Computed values

* gas-phase reaction Ge(dmap)2 + H2O → Ge(OH)(dmap) + Hdmap, dmap: 1-dimethylamino-2-propoxo: ωB97M(2)//PBE0-D3(BJ) (remark: not checked against measurements) enthalpy of reaction at 298 K 26.5 kJ mol⁻¹
* gas-phase reaction AlH2(Me-amd) → AlH2(CH3NC(CH3)NCH2) + H, Me-amd: N,N'-dimethylacetamidinate: ωB97M-V//PBE0-D3(BJ) (remark: not checked against measurements) enthalpy of reaction at 298 K 366.7 kJ mol⁻¹
* the gas-phase reaction AlH2Ph → AlH + C6H6: r2SCAN-D4//PBE0-D3(BJ) (remark: not checked against measurements) enthalpy of reaction at 298 K 141.9 kJ mol⁻¹
* the gas-phase insertion CuCl + SiCl2 → Cu(SiCl3): ωB97M-V//ωB97X-D3(BJ) (remark: this method missed its lab check on transition metals' reaction enthalpies) ΔH_rxn at 298 K -171.9 kJ mol⁻¹, reaction Gibbs energy ΔrG at 100 °C and 1 bar -112.3 kJ mol⁻¹, reaction Gibbs energy ΔrG at 200 °C and 1 bar -96.0 kJ mol⁻¹, reaction Gibbs energy ΔrG at 300 °C and 1 bar -79.8 kJ mol⁻¹, reaction Gibbs energy ΔrG at 400 °C and 1 bar -63.6 kJ mol⁻¹
* gas-phase reaction Te(tBu)2 + NH3 → Te(tBu)(NH2) + isobutane: ωB97M(2)//PBE0-D3(BJ) (remark: not checked against measurements) enthalpy of reaction at 298 K 12.7 kJ mol⁻¹
* gas-phase ligand-exchange reaction WF6 + Al(CH3)3 → W(CH3)F5 + Al(CH3)2F: PBE0-D3(BJ)//ωB97X-D3(BJ) (remark: not checked against measurements) ΔH_rxn at 298 K -26.2 kJ mol⁻¹
* gas-phase reaction CH3CH2SH + Si(OH)3(Si(OH)3) → SiH(OH)3 + Si(OH)3(SCH2CH3), second reactant: a molecular model of an oxygen vacancy, which is an Si-Si bond; surface modeled: silica: PW6B95-D3(BJ)//ωB97X-D3(BJ) (remark: not checked against measurements) ΔH_rxn at 298 K -79.0 kJ mol⁻¹
* gas-phase reaction Si(NEtMe)4 + HF → SiF(NEtMe)3 + HNEtMe: PBE0-D3(BJ) (remark: not checked against measurements) enthalpy of reaction at 298 K -87.3 kJ mol⁻¹, reaction entropy at 298 K and 1 bar 50 J/(mol K)
* gas-phase reaction RuO4 → RuO3 + O: ωB97M(2)//PBE0-D3(BJ) (remark: not checked against measurements) enthalpy of reaction at 298 K 395.5 kJ mol⁻¹
* silyl-transfer reaction MoCl5 + SiH4 → Mo(SiH3)Cl4 + HCl in the gas phase: r2SCAN-D4//ωB97X-D3(BJ) (remark: not checked against measurements) ΔH_rxn at 298 K 52.4 kJ mol⁻¹
* gas-phase oxidative addition WCp2 + CH4 → WH(CH3)Cp2: PBE0-D3(BJ)//ωB97X-D3(BJ) (remark: the same calculation in ωB97M-V missed its lab check on transition metals' reaction enthalpies; strong spin-orbit coupling is left out) ΔH_rxn at 298 K -74.3 kJ mol⁻¹
* gas-phase reaction CH3NNH → CH3 + NHN: r2SCAN+rVV10//PBE0-D3(BJ) enthalpy of reaction at 298 K 190.4 kJ mol⁻¹
* gas-phase reaction CoCp(CO) + C6H5OH → CoH(OC6H5)Cp(CO), second reactant: a molecular model of a phenolic hydroxyl; surface modeled: an oxidised carbon mask, or a resist: r2SCAN-D4//ωB97X-D3(BJ) (remark: not checked against measurements) ΔH_rxn at 298 K -24.7 kJ mol⁻¹
* the gas-phase reaction Sc(N(CH3)2)3 → Sc(N(CH3)2)2(CH3N) + CH3: CCSD(T)//PBE0-D3(BJ) (remark: not checked against measurements) enthalpy of reaction at 298 K 337.7 kJ mol⁻¹
* gas-phase reaction La(iPr-amd)3 + H2O → La(OH)(iPr-amd)2 + HiPr-amd, iPr-amd: N,N'-diisopropylacetamidinato: r2SCAN-D4//PBE0-D3(BJ) (remark: not checked against measurements) enthalpy of reaction at 298 K 17.2 kJ mol⁻¹
* gas-phase reaction SiBr4 + CH3OH → SiBr3OCH3 + HBr: ωB97M-V//ωB97X-D3(BJ) ΔH_rxn at 298 K -37.3 kJ mol⁻¹, reaction Gibbs energy ΔrG at 100 °C and 1 bar -37.6 kJ mol⁻¹, reaction Gibbs energy ΔrG at 200 °C and 1 bar -37.5 kJ mol⁻¹, reaction Gibbs energy ΔrG at 300 °C and 1 bar -37.6 kJ mol⁻¹, reaction Gibbs energy ΔrG at 400 °C and 1 bar -37.7 kJ mol⁻¹
* gas-phase reaction Ti(OtBu)4 + H2 → TiH(OtBu)3 + tBuOH: r2SCAN-D4//PBE0-D3(BJ) (remark: not checked against measurements) enthalpy of reaction at 298 K 155.0 kJ mol⁻¹
* the gas-phase abstraction SiH3N(CH3)2 + O → SiH2N(CH3)2 + OH: CCSD(T)//ωB97X-D3(BJ) ΔH_rxn at 298 K -51.7 kJ mol⁻¹
* gas-phase reaction NbMe5 + NH3 → NbMe4(NH2) + CH4: ωB97M(2)//PBE0-D3(BJ) (remark: not checked against measurements) enthalpy of reaction at 298 K -106.5 kJ mol⁻¹
* the gas-phase reaction Ru(dmpd)2 → Ru(CH3C(CH2)CHC(CH2)CH2) + Hdmpd, Hdmpd: 2,4-dimethyl-1,3-pentadiene, dmpd: 2,4-dimethylpentadienyl: rev-vdW-DF2//PBE0-D3(BJ) (remark: not checked against measurements) enthalpy of reaction at 298 K 392.0 kJ mol⁻¹
* the gas-phase reaction Al(CH3)2Cl → Al(CH3)Cl + CH3: CCSD(T)//PBE0-D3(BJ) (remark: not checked against measurements) enthalpy of reaction at 298 K 345.3 kJ mol⁻¹
* gas-phase reaction Si2H6 + H2O → SiH3(OH) + SiH4: PBE0-D3(BJ) (remark: not checked against measurements) enthalpy of reaction at 298 K -65.4 kJ mol⁻¹, reaction entropy at 298 K and 1 bar 0 J/(mol K)
* the gas-phase ligand exchange SiH3N(CH3)2 + SiH2I2 → SiH3I + SiH2IN(CH3)2: r2SCAN-D4//ωB97X-D3(BJ) (remark: not checked against measurements) ΔH_rxn at 298 K -24.8 kJ mol⁻¹
* gas-phase oxidative addition Mo(CH2CHCH2)Cp(CO) + Si2H6 → Mo(CH2CHCH2)(SiH3)2Cp(CO): r2SCAN-D4//ωB97X-D3(BJ) (remark: the same calculation in ωB97M-V missed its lab check on transition metals' reaction enthalpies) ΔH_rxn at 298 K -153.5 kJ mol⁻¹